First-principles data

Mg2Cd3S2Se3(010) surface [Cm], thickness t = 4.2 Å / HSE06 / VBM depth below vacuum: 6.72 eV
Co2AgSn4(10-11) surface [R-3m], thickness t = 7.1 Å / HSE06 / calculated VBM–CBM gap: 0.00 eV
Ca3Mg3Ni4O12 [Cmmm] / r²SCAN / mean density of states in a window of roughly ±0.4 eV centred on EF: 0.215 states/eV per atom / spin polarization around the Fermi energy: 53.11 % / largest atomic spin magnetic moment: 0.887 Bohr magnetons
B2 NpAs(110) surface, thickness t = 7.3 Å / r²SCAN / work function: 3.75 eV
CaVO3, (100) surface slab, roughly 8 angstroms thick / r²SCAN / mean density of states in a window of roughly ±0.2 eV centred on EF: 0.183 states/eV per atom / spin polarization around the Fermi energy: 100 % / largest atomic spin magnetic moment: 1.251 Bohr magnetons
IrCo(10-11) surface [P-3m1], thickness t = 6.6 Å / r²SCAN / net magnetization: 1.06 μ_B/atom
Ru3ZnSi2 [P4/mmm] / PET-MAD-S 1.6 (machine-learned potential) / E_f: -0.52 eV per atom
TaVN [P3m1], neutral nitrogen self-interstitial (N(i)), 27-atom supercell, elemental reference states / OFR2 (remark: doubtful: it includes the strain energy of another functional's geometry) / formation energy: -1.16 eV
Mg4Zr5(100) surface [I4/mmm], thickness t = 4.7 Å / LDA (remark: doubtful: it includes the strain energy of another functional's geometry) / surface energy: 1.63 J/m²
Zr3GaN2 [P63/mmc], gallium-site lead (Pb(Ga)), sublattice concentration 1/6 / MACE-MPA-0 (machine-learned potential) / substitution energy E_sub: 0.73 eV
Cd3HgSe3Te [P3m1], neutral antisite selenium on the tellurium sublattice (Se(Te)), 32-atom supercell, elemental reference states / AM05 (remark: doubtful: it includes the strain energy of another functional's geometry) / formation energy: -0.30 eV
Mg4PtSi2 [R-3m] / PBEsol / bulk modulus B: 66 GPa